DFT results

## Heusler FeCo2In in Fm-3m, (110) surface, 4.2 Å film
DFT (PBEsol) results
surface energy per unit area: 1.71 J/m2

## trigonal Zn3S2Se in P3m1, No. 156, (11-20) face, 5.8-Å-thick slab
PET-OMat-S (machine-learned potential) results
surface energy per unit area: 0.39 J/m2

## tetragonal CrS2 in I-42d, No. 122, (110) face, 5.4-Å-thick slab
PET-OMat-S (machine-learned potential) results
remark: doubtful: the cells may differ in a second way, such as a distortion that only some of them made, so their differences needn't come from the stated change
surface energy per unit area: -0.07 J/m2

## rhombohedral ordered Ba0.5Sr0.5O in R-3m, No. 166, (11-20) face, 7.6-Å-thick slab
DFT (PBE) results
surface energy per unit area: 0.77 J/m2